1. hexagonal BP (P6₃mc): DFT-HSE06 calculated band gap 2.08 eV [experimental value: BP (F-43m): band gap = 2.1 eV]
2. tetragonal Zr₃SiO₈ (I4̄2m): an optimally tuned hybrid with spin-orbit coupling calculated band gap 6.23 eV